Calculated properties

optB88-vdW gives TiHfCa2O6 (P4/mcc) a configurational energy (I4/m ordering taken as zero) of 10.90 meV/atom.